Computed values

At the DFT (r2SCAN) level, ScNi4Zn8 (space group I4/mmm) shows a stiffness coefficient c11 of 252 GPa, a stiffness coefficient c12 of 66.4 GPa, a stiffness coefficient c13 of 72.7 GPa, a stiffness coefficient c33 of 233 GPa, a stiffness coefficient c44 of 54.7 GPa and a stiffness coefficient c66 of 27.6 GPa. At the hybrid DFT (HSE06) level, Cs2TlAsBr6 (space group Fm-3m) shows a calculated energy gap of 1.28 eV. According to DFT (r2SCAN), CaMgIrSn (space group Cmc21) has an imaginary part of the interband dielectric function at 0.5 eV of 34, an imaginary part of the interband dielectric function at 0.75 eV of 35, an imaginary part of the interband dielectric function at 1 eV of 35, an imaginary part of the interband dielectric function at 1.25 eV of 28, an imaginary part of the interband dielectric function at 1.5 eV of 20 and an imaginary part of the interband dielectric function at 2 eV of 11. At the r2SCAN+rVV10 level, Rb4Np3ZrS8 (space group R-3m) shows a Fermi-level density of states g(E_F) in the presence of SOC of 0.22 per eV per atom.